PBEsol ΔSCF on r2SCAN+rVV10 geometries run on uncovered (111) face of copper, surface Cu atom (bonded to 9 Cu, and to C of the adsorbate; 0.1 Å above the adsorbate-free surface's top heavy atom; one of 3 alike) beside intact adsorbed CH3, 1.14 nm⁻² coverage finished: Cu 2p3/2 core-electron binding energy (CEBE) from EF on a scale anchored to one measured line = 932.66 eV, EB(Cu 2p3/2) − EB(substrate Cu 2p3/2) = -0.15 eV